Computed values

- ordered TaGe₀.₅Si₁.₅ [Cm]: r2SCAN meta-GGA ⟨d⟩ from the Ta site to its 10 NNs 2.713 Å